Calculated properties

## TaW3Mo4 (Pmmm), neutral Ta vacancy, 32-atom cell
HSE06 results
density of states within about 0.4 eV of the Fermi level: 0.444 states/eV per atom

## β-molybdenum digermanide, Nb replacing Ge, 1 in every 18 substituted
r2SCAN results
density of states within about 0.4 eV of the Fermi level: 0.275 states/eV per atom

## Ti₁₀Ga₃As₃ (P-62m), neutral Ti self-interstitial, 48-atom simulation cell
LDA results
density of states within about 0.4 eV of the Fermi level: 0.826 states/eV per atom

## Ni₆In₂SnSb (P-6m2)
vdW-DF2 results
density of states within about 0.4 eV of the Fermi level: 0.771 states/eV per atom

## Ni₆Cu₅Al (Immm)
WC results
density of states within about 0.4 eV of the Fermi level: 1.102 states/eV per atom

## V3Te2 (Fmmm)
rev-vdW-DF2 results
remark: doubtful: it relaxed to a cell whose proportions differ from the given one's by over 8%
density of states within about 0.4 eV of the Fermi level: 0.732 states/eV per atom

## Ti3Pd5 (P4/mmm), As substituting for Ti (next to 10 Pd and 4 Ti), 16.7% As
AM05 results
density of states within about 0.4 eV of the Fermi level: 0.775 states/eV per atom

## Nb₃V₈Ru (R3m), Ta replacing Nb (next to 3 Nb, 1 Ru and 12 V), 16.7% Ta-doped
PBEsol results
density of states within about 0.4 eV of the Fermi level: 0.893 states/eV per atom